crystal  space group  system  method  remark  result
tetragonal Bi₄Br₂Ru  I4/m, no. 87  +2% biaxial strain in the (110) plane  vdW-DF-cx  doubtful: the cells may differ in a second way, such as a distortion that only some of them made, so their differences needn't come from the stated change  theoretical smallest direct gap 0.726 eV
rhombohedral CrN₅Zr₄  R3̄m, no. 166  +1.2% uniaxial strain along [0001]  GGA-PBEsol  -  theoretical band gap 0.00 eV
cubic GeIr₃  Fm3̄m, no. 225  -  WC  -  density of states within about 0.2 eV of the Fermi level 1.560 states/eV per atom; mean Fermi velocity 2.310 10⁵ m/s
RbAuS2  Cmcm  -  TPSS  -  energy of formation -0.56 eV/atom